Formula; Space group; Method; Hole mass (harmonic mean over directions) [m_e]
pre-perovskite PbTiO3; I4/m; AK13; 1.233